Computed values

PET-OMAD-S (machine-learned potential) run on (10-10) hexagonal Y2RhGa3 surface (#194), 4.7-Å-thick slab finished: surface energy = 1.1 J m-2
HSE06 run on (100) tetragonal FePd2Cu surface (#139), 5.8-Å-thick slab finished: vacuum work function = 4.5 eV
r2SCAN+rVV10 run on NbTi2Te6 (C2/m) finished: lattice constant a = 17.60 angstrom, b-axis lattice constant = 3.733 angstrom, cell parameter along the c axis = 8.180 angstrom, density ρ = 6.289 g/cm3, mean NN distance = 2.768 angstrom, ∠(a, c) of the conventional cell = 110.4 degrees
PBEsol+D3(BJ) run on hexagonal Na3TeH (#194), P(Te), 1 of 6 replaced (remark: doubtful: it includes the strain energy of another functional's geometry) finished: substitutional energy = 3.0 eV
HISS run on orthorhombic Cs2InCrI3Cl3 (#42) finished: maximum site-projected spin moment = 3.028 μ_B
PBEsol run on (010) orthorhombic Rh6CuAl5 surface (#65), 6.3-Å-thick slab finished: surface energy = 2.3 J m-2
r2SCAN run on (100) tetragonal HfRh2Al5 surface (#139), 10.1-Å-thick slab finished: average DOS within approximately ±0.2 eV of the Fermi level = 0.535 states/eV per atom
HSEsol run on Ni3Cu5 (Cmmm) finished: average DOS within approximately ±0.4 eV of the Fermi level = 0.415 states/eV per atom
r2SCAN run on cubic BaPbUCoO6 (#216) finished: maximum site-projected spin moment = 2.560 μ_B
WC run on orthorhombic ordered Cd0.875Zn0.125S (#44), neutral V(Cd) (site 2 of 4), 32 atoms/cell (remark: doubtful: the moment doesn't fit the electron count, so bands are partly filled on this k-mesh) finished: total magnetic moment per cell = 1.125 μ_B, maximum site-projected spin moment = 0.148 μ_B
HSE06 run on Pb3Zr2TiO9 (P3m1), neutral O vacancy (next to 1 Ti and 1 Zr), 30-atom cell, from the pure elements (remark: doubtful: it includes the strain energy of another functional's geometry) finished: formation energy = 4.8 eV
PBEsol run on tetragonal Co2PtNi (#123), neutral N(i), 32-atom cell, μ_i = μ_i(pure element) finished: formation energy = 0.3 eV